[PBEsol on r2SCAN+rVV10 geometries] substrate-free cubic CeO2 film (Fm-3m fluorite phase, (111) orientation, 5 cation layers), both surfaces substituted, each with 1 × (3 O → 2 N) per 51 Å² (remark: not checked against measurements): surface formation energy (mean of both faces, relative to the crystal and free NH3 and H2O at 0 K) = 2.44 J m⁻², energy relative to the bulk cubic (fluorite, Fm-3m) phase and free NH3 and H2O at 0 K = 777.1 meV per cation, ΔE_rxn for the bare film reacting with NH3 to release H2O, per 3 O exchanged for 2 N (negative = exothermic) = 5.139 eV, magnitude of the vacuum-level step across the film = 0.00 eV
[r2SCAN on r2SCAN+rVV10 geometries] isolated slab of 6 cation layers cleaved from bulk rutile GeO2 (P42/mnm) along the (101) plane, 2×1 surface unit cell, area 46 Å², NH3 adsorbed on both sides, 2 on each (remark: not checked against measurements): surface formation energy (mean of both faces, relative to the crystal and free NH3 at 0 K) = 0.66 J m⁻², formation energy from bulk rutile (P42/mnm) and free NH3 molecules at 0 K = 158.7 meV per cation, adsorption energy per NH3 relative to the bare film (negative if favorable) = -1.637 eV
[LDA on r2SCAN+rVV10 geometries] freestanding anatase (I41/amd) TiO2 (110) slab with 12 cation layers, 1 HF adsorbed on each surface per 25 Å² cell (remark: not checked against measurements): surface formation energy (mean of both faces, relative to the crystal and free HF at 0 K) = 0.01 J m⁻², adsorption energy per HF relative to the bare film (negative if favorable) = -2.240 eV
[RPBE on rescaled PBEsol geometries] Ir (Fm-3m), (650) facet, miscut from (110), without reconstruction (remark: not checked against measurements): surface formation energy = 2.67 J m⁻²
[one-shot HSE06 on r2SCAN+rVV10 orbitals and geometries] antipolar Pbca Hf0.5Zr0.5O2 (100) slab in vacuum (6 cation layers), indexed with a = 10.0 Å, b = 5.2 Å, c = 5.1 Å, alternating Hf/Zr planes, +3% in-plane biaxial strain, unpassivated (remark: not checked against measurements; it may have no barrier to the lower form; only metastable): surface formation energy (mean of both faces, relative to the equally strained crystal) = 1.65 J m⁻², energy with respect to strain-free monoclinic bulk (P21/c) = 620.1 meV per cation
[RPBE on rescaled PBEsol geometries] Rh (Fm-3m), (7 7 -1) face, miscut from (110), without reconstruction (remark: not checked against measurements): surface formation energy = 2.13 J m⁻²
[r2SCAN on r2SCAN+rVV10 geometries] freestanding ZrO2 membrane with (001) faces and 4 cation layers, derived from the tetragonal P42/nmc polymorph, top and bottom surfaces each with 2 H2O added per 26 Å², Miller indices of the 3.6 × 3.6 × 5.2 Å cell (remark: the same calculation in r2SCAN+rVV10 missed its lab check; it may have no barrier to the lower form; only metastable): surface formation energy (mean of both faces, relative to the crystal and free H2O at 0 K) = 0.03 J m⁻², adsorption energy per H2O relative to the bare film (negative if favorable) = -1.079 eV
[DFT-PBEsol] Pt (Fm-3m), (553) facet, miscut from (111), without reconstruction (remark: not checked against measurements): surface formation energy = 1.97 J m⁻²; vs observed: Pt (Fm-3m): mean surface energy = 2.28 J/m² (solid at melting point)
[DFT-PBEsol] W (Im-3m), (322) facet, miscut from (211), without reconstruction (remark: not checked against measurements): surface formation energy = 3.94 J m⁻²; vs observed: W (Im-3m): mean surface energy = 2.8 J/m² (solid-vapor surface)
[PBEsol on r2SCAN+rVV10 geometries] free-standing α-Ga2O3 in the corundum structure (R-3c, (10-10) slab, thickness = 9 cation layers), Miller indices referred to a 5.0 × 5.0 × 13.4 Å cell, clean surface (remark: not checked against measurements): surface formation energy (mean of both faces) = 1.60 J m⁻², formation energy relative to bulk β (C2/m) = 397.7 meV per cation, relative energy of the source crystal with respect to bulk monoclinic β (C2/m) = 24.7 meV per cation, magnitude of the vacuum-level step across the film = 0.02 eV
[r2SCAN+rVV10] antipolar Pbca HfO2 (211) slab in vacuum (5 cation layers), reference cell for hkl: 10.0 × 5.2 × 5.0 Å, O → NH substitutions per face: 4 per 89 Å² (remark: not checked against measurements): surface formation energy (mean of both faces, relative to the crystal and free NH3 and H2O at 0 K) = 2.38 J m⁻², energy with respect to the bulk monoclinic (P21/c) phase and isolated NH3 and H2O molecules at 0 K = 689.9 meV per cation, polymorph energy of the bulk from which the slab was cut, measured from the monoclinic (P21/c) bulk = 24.0 meV per cation, energy per O-to-NH exchange on the clean film by reaction with NH3 and loss of H2O (products minus reactants) = 1.042 eV
[PBEsol on r2SCAN+rVV10 geometries] a free-standing (01-12) film of 8 cation layers cut from α (corundum, R-3c) Al2O3, indexed on a 4.8 × 4.8 × 13.0 Å cell, with 1 × (O replaced by 2 Cl) on each face per 24 Å² cell (remark: not checked against measurements): surface formation energy (mean of both faces, relative to the crystal and free HCl and H2O at 0 K) = 1.32 J m⁻², energy of formation from bulk α-phase (corundum, R-3c), free HCl and free H2O at 0 K = 249.6 meV per cation, oxygen-to-chlorine substitution energy of the bare film per O replaced by 2 Cl (reactant HCl, byproduct H2O, negative if favorable) = -0.786 eV, magnitude of the vacuum-level step across the film = 0.01 eV